Computed values

| Crystal | Symmetry | Case | Method | Remark | Result |
|---|---|---|---|---|---|
| Zn$_{4}$Ga$_{3}$Al$_{5}$O$_{16}$ (zinc gallium aluminum oxide) | R32, #155 | gold interstitial defect (Au$_\text{i}$) | r2SCAN, against HSE06's band edges | - | deepest defect level measured from the nearest band edge 1.17 eV |
| CuAlI$_{4}$ (copper aluminum iodide) | I222, #23 | hydrogen interstitial defect (H$_\text{i}$) | r2SCAN+rVV10, against HSE06's band edges | relaxed again to a b axis 13% shorter than its try's | deepest defect level measured from the nearest band edge 1.63 eV; donor energy level below the bottom of the conduction band 2.42 eV; acceptor ionization energy ΔE$_{A}$ from the valence band edge 1.63 eV; H⁺ interstitial formation energy at the valence band edge 0.94 eV |
| InGa$_{2}$Te$_{3}$ (indium gallium telluride) | C2/m, #12 | cadmium-on-indium substitution (Cd$_\text{In}$) | r2SCAN+rVV10, against HSE06's band edges | - | deepest defect level measured from the nearest band edge 0.25 eV; acceptor ionization energy ΔE$_{A}$ from the valence band edge 0.25 eV; classical barrier for nonradiative carrier capture 2.29 eV; acceptor PL peak energy 1.20 eV |
| Tl$_{6}$Cd$_{2}$Br$_{3}$Cl$_{7}$ | Pm, #6 | sulfur-on-chlorine substitution (S$_\text{Cl}$) | r2SCAN+rVV10, against HSE06's band edges | - | deepest defect level measured from the nearest band edge 0.46 eV; E$_{A}$ − E$_{V}$ of the dopant 0.46 eV |
| ScSbSe3 | R3m | interstitial H | r2SCAN+rVV10, against HSE06's band edges | - | deepest defect level measured from the nearest band edge 0.56 eV; donor energy level below the bottom of the conduction band 0.68 eV; acceptor ionization energy ΔE$_{A}$ from the valence band edge 0.56 eV; H⁺ interstitial formation energy at the valence band edge 0.99 eV |
| Mg$_{3}$AsN | R$\bar{3}$c, #167 | missing nitrogen atom (V$_\text{N}$) | r2SCAN, against HSE06's band edges | - | deepest defect level measured from the nearest band edge 0.31 eV |
| GeSiSb2As2 | Pnma | interstitial H | r2SCAN+rVV10, against HSE06's band edges | - | deepest defect level measured from the nearest band edge 0.51 eV; donor energy level below the bottom of the conduction band 0.51 eV; acceptor ionization energy ΔE$_{A}$ from the valence band edge 0.77 eV; H⁺ interstitial formation energy at the valence band edge 0.79 eV |